Simulation summary

Zr4C2Bi (R-3m) by DFT-r2SCAN → crystal density 7.75 g/cc
Ag2AuPSe4 (I-4) by r²SCAN+rVV10 → crystal density 6.44 g/cc
Sr2Au4Sn3Ge (P-4m2) by DFT-r2SCAN → crystal density 9.48 g/cc
Cr4CoIr3 (I4/mmm) by DFT-r2SCAN → crystal density 13.3 g/cc